DFT results

Al$_2$RuMo$_5$ [P$\bar{4}$m2, tetragonal], neutral antisite aluminum on the molybdenum sublattice (Al$_{\mathrm{Mo}}$) (site 1 of 2), 32-atom supercell, referenced to the pure elements
functional: PET-MAD-S 1.6 (machine-learned potential)
E$_f$: -0.2 eV

VMo$_3$Se$_3$Te$_5$ [P3m1, trigonal], neutral antisite vanadium on the selenium sublattice (site 1 of 3), 36-atom supercell, referenced to the pure elements
functional: r2SCAN+rVV10
remark: doubtful: it includes the strain energy of another functional's geometry
E$_f$: 3.1 eV

Ge$_8$S$_3$Se$_5$ [P1, triclinic], neutral vacancy on the germanium sublattice (V$_{\mathrm{Ge}}$) (site 1 of 6), 32-atom supercell, referenced to the pure elements
functional: optB86b-vdW
remark: doubtful: it includes the strain energy of another functional's geometry
E$_f$: 1.7 eV

Sn$_4$Ge$_3$Si$_3$ [Cm, monoclinic], neutral vacancy on the silicon sublattice (V$_{\mathrm{Si}}$) (site 1 of 3), 30-atom supercell, referenced to the pure elements
functional: AM05
remark: doubtful: it includes the strain energy of another functional's geometry
E$_f$: 2.1 eV

GaCd$_2$LiS$_4$ [I$\bar{4}$2m, tetragonal], neutral vacancy on the cadmium sublattice (V$_{\mathrm{Cd}}$), 32-atom supercell, referenced to the pure elements
functional: hybrid DFT (HSE06)
remark: doubtful: it includes the strain energy of another functional's geometry
E$_f$: 4.9 eV

Co$_6$Sc$_2$B [Fm$\bar{3}$m, cubic], neutral vacancy on the cobalt sublattice (V$_{\mathrm{Co}}$), 36-atom supercell, referenced to the pure elements
functional: MACE-MPA-0 (machine-learned potential)
E$_f$: 1.1 eV

PtAu4 [I4/m], neutral Au vacancy, 30-atom cell, Pt-rich
functional: hybrid DFT (HSE06)
remark: doubtful: it includes the strain energy of another functional's geometry
E$_f$: 0.9 eV

CaZn2Sn2 [P4/nmm], neutral Sn-on-Ca antisite, 30-atom cell, from the pure elements
functional: PET-OMAD-S (machine-learned potential)
E$_f$: 2.4 eV

Ag7In3 [P-1], neutral Ag vacancy (site 1 of 4), 30-atom cell, In-rich
functional: DFT (PBEsol)
E$_f$: 0.5 eV

Al$_4$GaRhSc [P4/mmm, tetragonal], neutral gallium self-interstitial (Ga$_{\mathrm{i}}$), 28-atom supercell, referenced to the pure elements
functional: r2SCAN+SOC
remark: doubtful: a label or description may not fit the structure that was computed
E$_f$: 2.0 eV

Sr$_4$SbBr$_5$ [C2/m, monoclinic], neutral vacancy on the bromine sublattice (V$_{\mathrm{Br}}$) (site 3 of 3), 30-atom supercell, referenced to the pure elements
functional: r2SCAN+rVV10
remark: doubtful: it includes the strain energy of another functional's geometry
E$_f$: 4.6 eV

GaPtV$_6$ [Pm$\bar{3}$, cubic], neutral vacancy on the gallium sublattice (v$_{\mathrm{Ga}}$), 32-atom supercell, referenced to the pure elements
functional: r2SCAN+D3(BJ)-ATM
E$_f$: 4.2 eV

Pt$_5$S$_5$Se$_3$Te$_2$ [P3m1, trigonal], neutral interstitial hydrogen (H$_{\mathrm{i}}$), 45-atom supercell, referenced to the pure elements
functional: r2SCAN+D3(BJ)
E$_f$: 0.6 eV

LaAlTa2O8 [Cm], neutral O vacancy (site 4 of 8), 48-atom cell, from the pure elements
functional: hybrid DFT (HSE06)
E$_f$: 6.8 eV

Ti$_3$ZrN [Pm$\bar{3}$m, cubic], neutral antisite zirconium on the titanium sublattice (Zr$_{\mathrm{Ti}}$), 40-atom supercell, referenced to the pure elements
functional: hybrid DFT (HSE06)
remark: doubtful: it includes the strain energy of another functional's geometry
E$_f$: 0.2 eV

Zn$_3$Hg$_2$Se$_4$Te [R3m, rhombohedral], neutral antisite zinc on the tellurium sublattice (Zn$_{\mathrm{Te}}$), 40-atom supercell, referenced to the pure elements
functional: optB86b-vdW
remark: doubtful: it includes the strain energy of another functional's geometry
E$_f$: 2.8 eV

Sn$_3$Si$_4$ [C2/m, monoclinic], neutral tin self-interstitial (Sn$_{\mathrm{i}}$), in the silicon-rich limit, using a cell of 42 atoms
functional: hybrid DFT (HSE06)
remark: doubtful: it includes the strain energy of another functional's geometry
E$_f$: 3.1 eV

GaAl3P3As [Cm], neutral Al vacancy (next to 1 As and 3 P), 32-atom cell, from the pure elements
functional: DFT (r2SCAN)
E$_f$: 5.5 eV

MnRuNiAl [F-43m], neutral Ni vacancy, 32-atom cell, from the pure elements
functional: DFT (r2SCAN)
E$_f$: 2.4 eV

SnCu$_5$ [F$\bar{4}$3m, cubic], neutral vacancy on the copper sublattice (V$_{\mathrm{Cu}}$) (16-fold site), in the copper-rich limit, using a cell of 24 atoms
functional: hybrid DFT (HSE06)
remark: doubtful: it includes the strain energy of another functional's geometry
E$_f$: 0.6 eV

Ge$_7$Si$_7$C$_2$ [Cm, monoclinic], neutral interstitial hydrogen (H$_{\mathrm{i}}$), 32-atom supercell, referenced to the pure elements
functional: DFT (PBEsol)
remark: doubtful: it relaxed to a cell whose proportions differ from the given one's by over 8%
E$_f$: 0.1 eV

GaTa$_5$Si$_2$ [I4/mcm, tetragonal], neutral antisite silicon on the gallium sublattice (Si$_{\mathrm{Ga}}$), 32-atom supercell, referenced to the pure elements
functional: SCAN+rVV10
remark: doubtful: it includes the strain energy of another functional's geometry
E$_f$: -0.4 eV

GaRbFr$_2$F$_6$ [Fm$\bar{3}$m, cubic], neutral antisite rubidium on the francium sublattice (Rb$_{\mathrm{Fr}}$), 30-atom supercell, referenced to the pure elements
functional: DFT (r2SCAN)
E$_f$: 0.1 eV

Co$_7$V [Fm$\bar{3}$m, cubic], neutral vacancy on the cobalt sublattice (v$_{\mathrm{Co}}$) (next to 10 Co and 2 V), in the cobalt-rich limit, using a cell of 32 atoms
functional: DFT (r2SCAN)
remark: doubtful
E$_f$: 1.8 eV